First-principles data

La3Ge2S8I [C2/c] by r2SCAN+rVV10 -> volume per atom 25 Å³ per atom
Sn<sub>3</sub>CaS<sub>4</sub> [Cmmm, orthorhombic] by DFT (r2SCAN) -> volume per atom 24 Å³ per atom